Mn2CrGeN in I4/mcm, no. 140, (100) surface plane, thickness t = 5.2 Å
functional: PBEsol+DMFT
calculated band gap Eg: 0.00 eV

BiPTe3 in C2/m, no. 12
functional: r²SCAN+D3(BJ)
calculated band gap Eg: 0.33 eV